At the DFT (r2SCAN) level, a (0001)-oriented surface of rhombohedral MgTi4O3 (No. 166) shows a surface energy of 1.92 J/m².
At the DFT (r2SCAN) level, a (101)-oriented surface of tetragonal Cu13Al2SnS16 (No. 121) shows a surface energy of 0.56 J/m².
According to DFT (r2SCAN), a (010)-oriented surface of orthorhombic NaTlS (No. 62) has a surface energy of 0.24 J/m².
At the DFT (r2SCAN) level, a (11-22)-oriented surface of hexagonal BeTe (No. 186) (remark: may be polar) shows a surface energy of 0.64 J/m².
At the DFT (r2SCAN) level, a (100)-oriented surface of cubic Ta4Ga2C (No. 227) (remark: perhaps lowered by a distortion) shows a surface energy of 2.62 J/m².
At the DFT (r2SCAN) level, a (010)-oriented surface of orthorhombic LaNiH4 (No. 63) (no spin) shows a surface energy of 0.71 J/m².
According to DFT (r2SCAN), a (010)-oriented surface of orthorhombic ZnAl2SiN4 (No. 31) has a surface energy of 2.21 J/m².
At the r²SCAN+rVV10 level, a (311)-oriented surface of cubic Au3TaTe4 (No. 215) shows a surface energy of 0.52 J/m².
At the DFT (r2SCAN) level, a (11-21)-oriented surface of hexagonal Ti3N (No. 182) shows a surface energy of 2.30 J/m².
According to DFT (r2SCAN), a (01-12)-oriented surface of rhombohedral Sr3LaTiNb3O12 (No. 166) has a surface energy of 1.36 J/m².
At the r²SCAN+rVV10 level, a (10-1)-oriented surface of monoclinic In2TiS5 (No. 12) (remark: may be polar) shows a surface energy of 0.55 J/m².
According to DFT (r2SCAN), a (211)-oriented surface of cubic MgAuZn2 (No. 216) has a surface energy of 0.82 J/m².